Computed values

We ran DFT-r2SCAN on LiSbSe$_2$ [#141] (ε$_{biax}$ = +1.5% in the (100) plane) and found that its E(ε) − E(0) is 3.318 meV/atom and its mean in-plane stress σ$_∥$ (positive = tensile) is 1.557 GPa.
We ran MACE-MPA-0 (machine-learned potential) on zincblende zinc(II) selenide ([110] axis strained uniaxially by +1.2%) and found that its E(ε) − E(0) is 0.747 meV/atom and its uniaxial tensile stress (negative in compression) is 0.835 GPa.
We ran DFT-PBE on a freestanding sheet of Hf$_3$ZrSe$_4$Te$_4$ (under an in-plane biaxial strain of +1.5%) and found that its E(ε) − E(0) is 3.646 meV/atom and its mean normal membrane stress (tension positive) is 0.707 N/m.
When Mo4SSeTe6 [P3m1] (+1% biaxial strain in the (10-10) plane) is calculated with rev-vdW-DF2, the E(ε) − E(0) is 1.238 meV/atom and the mean in-plane stress σ$_∥$ (positive = tensile) is 0.923 GPa.
We ran EAM (force field) on ZrTa2 [I4/mmm] (-1.5% uniaxial strain along [001]) and found that its E(ε) − E(0) is 1.619 meV/atom and its uniaxial tensile stress (negative in compression) is -1.776 GPa.
We ran DFT-PBE on RbHgF$_3$ [#221] (ε$_{biax}$ = +1% in the (001) plane) and found that its E(ε) − E(0) is 0.700 meV/atom and its mean in-plane stress σ$_∥$ (positive = tensile) is 0.876 GPa.
When BaSrHfTiO$_6$ [#129] (ε$_{biax}$ = -2.25% in the (001) plane) is calculated with DFT-r2SCAN, the E(ε) − E(0) is 17.38 meV/atom and the mean in-plane stress σ$_∥$ (positive = tensile) is -9.716 GPa.
When Hg5Se4Te [I-4m2] (+2% uniaxial strain along [001]) is calculated with r2SCAN+D4, the E(ε) − E(0) is 0.753 meV/atom and the uniaxial tensile stress (negative in compression) is 0.410 GPa.